We ran r2SCAN on Mn2Pd3Ag15 (space group R-3m) and found that its formation energy per atom is -0.08 eV/atom. When Li₂VF₄ (space group Imma) is calculated with r2SCAN+U, the formation energy per atom is -3.08 eV/atom. When MnFeN₂ (space group F4̄3m) is calculated with r2SCAN, the formation energy per atom is -0.30 eV/atom. When CaZrTeO₆ (space group P312) is calculated with r2SCAN, the formation energy per atom is -2.51 eV/atom. We ran r2SCAN on La3Mg (space group Pm-3m) and found that its formation energy per atom is -0.04 eV/atom. We ran PBE on cubic cobalt hexafluorozirconate (space group Fm3̄m) and found that its formation energy per atom is -2.99 eV/atom. We ran r2SCAN+rVV10 on Cs₂PtAs₂ (space group Cmcm) and found that its formation energy per atom is -0.65 eV/atom. When Tm₂AgGe₃ (space group P6/mmm) is calculated with r2SCAN, the formation energy per atom is -0.52 eV/atom. We ran PBE on EuGa (space group Pm-3m) and found that its formation energy per atom is -0.49 eV/atom. When K₂MoBr₄ (space group P4/mmm) is calculated with r2SCAN+U, the formation energy per atom is -1.43 eV/atom. When K₃Ba₂CaBi₃ (space group Imm2) is calculated with PBE, the formation energy per atom is -0.65 eV/atom. When Be₄SeF₆ (space group F4̄3m) is calculated with r2SCAN+rVV10, the formation energy per atom is -2.94 eV/atom. We ran r2SCAN on AlB2-type TiB2 (space group P6/mmm) and found that its formation energy per atom is -1.11 eV/atom. Experiment gives TiB2 (P6/mmm) a formation enthalpy of -71 kcal/mol, or -1.03 eV/atom (C32, hexagonal). We ran r2SCAN+rVV10 on PbLaO2F (space group Pnma) and found that its formation energy per atom is -2.95 eV/atom. When Li₂La₂Co₁₅ (space group R3̄m) is calculated with r2SCAN, the formation energy per atom is 0.03 eV/atom. We ran r2SCAN+rVV10 on HgPo (space group Fm-3m) and found that its formation energy per atom is 0.01 eV/atom. We ran r2SCAN+D4 on HfTi₂S₆ (space group P3̄1m) and found that its formation energy per atom is -1.60 eV/atom. When AgCuSe (copper silver selenide) (space group P2₁2₁2₁) is calculated with r2SCAN+rVV10, the formation energy per atom is -0.11 eV/atom. We ran r2SCAN on ZnWMoO₇ (space group P2₁/m) and found that its formation energy per atom is -2.03 eV/atom. We ran r2SCAN on CaRu₂O₆ (space group P3̄1m) and found that its formation energy per atom is -1.66 eV/atom. We ran r2SCAN on BaFe₂As₂ (Ba122) (space group I4/mmm) and found that its formation energy per atom is -0.68 eV/atom. When Hg4AsI5 (space group Cmce) is calculated with r2SCAN+rVV10, the formation energy per atom is -0.29 eV/atom. We ran r2SCAN on UIrZn (space group P6̄2m) and found that its formation energy per atom is -0.54 eV/atom. We ran PBE on La₂O₂(TeO₃) (space group P1̄) and found that its formation energy per atom is -2.61 eV/atom.